{"formula": "Ba2Pt2In", "sg": "C2/c, #15", "case": "(100)-oriented surface, 10.1 Å thick film", "xc": "HISS", "calculated electronic band gap [eV]": 0.0}
{"formula": "Y2IrNi", "sg": "Amm2, #38", "case": "(010)-oriented surface, 11.6 Å thick film", "xc": "HSE12", "calculated electronic band gap [eV]": 0.0}
{"formula": "SrMg2P2O8", "sg": "P-3, #147", "case": "(10-11)-oriented surface, 3.9 Å thick film", "xc": "HSE", "calculated electronic band gap [eV]": 5.6}
{"formula": "Be2ZnHgS4", "sg": "Pm", "xc": "GGA-PBEsol", "calculated electronic band gap [eV]": 1.6}
{"formula": "beta-U2N3", "case": "(0001)-oriented surface, 5.7 Å thick film", "xc": "HSE", "remark": "doubtful", "calculated electronic band gap [eV]": 1.1}
{"formula": "ordered Hg0.75Zn0.25S", "sg": "Cm, #8", "case": "(010)-oriented surface, 10.1 Å thick film", "xc": "HSE", "calculated electronic band gap [eV]": 1.7}
{"formula": "BaIr2As2", "sg": "I4/mmm, #139", "case": "(100)-oriented surface, 6.1 Å thick film", "xc": "HISS+SOC", "calculated electronic band gap [eV]": 0.0}
{"formula": "Sr2SnS3", "sg": "C2/c, #15", "case": "(110)-oriented surface, 10.8 Å thick film", "xc": "HSE", "calculated electronic band gap [eV]": 2.7}
{"formula": "CePd2Si2", "case": "slab cut parallel to the (100) plane, ≈8 Å thick, Ce → Ca substitution at the outermost Ce sites", "xc": "GGA-PBEsol", "calculated electronic band gap [eV]": 0.0}
{"formula": "Ge2STe", "sg": "P21/m", "case": "(110) surface, 6.6 Å film", "xc": "HSE", "calculated electronic band gap [eV]": 1.7}
{"formula": "CdIn4Sb4S", "sg": "R3m, #160", "case": "(11-20)-oriented surface, 9.1 Å thick film", "xc": "HSEsol", "calculated electronic band gap [eV]": 1.4}
{"formula": "SnPb3Se4", "sg": "C2/m", "xc": "HSE", "calculated electronic band gap [eV]": 0.3}
{"formula": "BeCuAgCl4", "sg": "I-4, #82", "xc": "GGA-PBEsol", "calculated electronic band gap [eV]": 2.0}
{"formula": "Ta2Rh2In", "sg": "I4/mmm, #139", "case": "(001)-oriented surface, 8.4 Å thick film", "xc": "GGA-PBEsol", "calculated electronic band gap [eV]": 0.0}
{"formula": "Zn2SiO4", "sg": "I-42m, #121", "case": "(101)-oriented surface, 8.1 Å thick film", "xc": "HSE12", "calculated electronic band gap [eV]": 5.2, "observed": "bulk Zn2SiO4 (willemite, R-3): band gap = 5.4 eV"}
{"formula": "W4Re3MoSn4", "sg": "Amm2, #38", "xc": "GGA-PBEsol", "calculated electronic band gap [eV]": 0.0}
{"formula": "TiRu2Si", "case": "slab cut parallel to the (110) plane, ≈15 Å thick, Si → Pb substitution at the outermost Si sites", "xc": "HSE", "calculated electronic band gap [eV]": 0.0}
{"formula": "C54 TiGe2", "sg": "Fddd, #70", "case": "(001)-oriented surface, 10.9 Å thick film", "xc": "DFT-LDA", "calculated electronic band gap [eV]": 0.0, "observed": "bulk TiGe2 (Fddd): band gap = 0 eV (metallic, no gap)"}
{"formula": "HfZr3Nb", "sg": "P-1, #2", "case": "(010)-oriented surface, 7.0 Å thick film", "xc": "r2SCAN+SOC", "calculated electronic band gap [eV]": 0.0}
{"formula": "Sc6Rh5Ge", "sg": "Immm", "xc": "HSE03", "calculated electronic band gap [eV]": 0.0}
{"formula": "Ca4RuO6", "sg": "R-3c", "xc": "optB88-vdW", "calculated electronic band gap [eV]": 0.0}
{"formula": "MgZn2-type YbCd2", "xc": "GGA-PBEsol", "calculated electronic band gap [eV]": 0.0}
{"formula": "ordered Mg0.1Zn0.3Cd0.6S0.2Te0.8", "sg": "P1, #1", "xc": "HSE", "calculated electronic band gap [eV]": 1.6}
{"formula": "PbS2", "sg": "Pa-3, #205", "case": "(001)-oriented surface, 10.3 Å thick film", "xc": "HSE", "calculated electronic band gap [eV]": 1.6}